Calculated properties

Sn on Ga's site next to Zn on Ga's site in InGaZnO4 (P2/m) (Ga and Zn ordered in rows, charge +1, spin 1/2, about C1 symmetry, nucleus: Zn with 4 O at 1.93 to 1.97 Å, 2.54 Å from the atom with the most spin) was studied in PBEsol on HSE06 geometries (remark: the isotropic part lacks core polarization), where its isotropic hyperfine coupling constant of ⁶⁷Zn equals -11.1 MHz and its ⁶⁷Zn dipolar hyperfine coupling T (A∥ = a_iso + 2T) equals 3.79 MHz.

Within PBEsol on HSE06 geometries, Mn replacing Zn (Mn_Zn) in zinc monoxide (charge 0, spin 5/2, about C3v symmetry, nucleus: Zn with 4 O at 1.97 to 1.98 Å, 3.23 Å from the atom with the most spin, mean of 9 alike) (remark: the isotropic part lacks core polarization) is found to have an isotropic hyperfine coupling constant of ⁶⁷Zn of 1.46 MHz and a ⁶⁷Zn dipolar hyperfine coupling T (A∥ = a_iso + 2T) of 0.14 MHz.